Calculated properties

DFT (PBEsol) predicts that a neutral native As interstitial (As_i) in ordered AlP0.5As0.5 [P3m1, no. 156] (36-atom host supercell) has a calculated widest gap near the Fermi level of 0.945 eV and a calculated gap between filled and empty levels of 0.000 eV.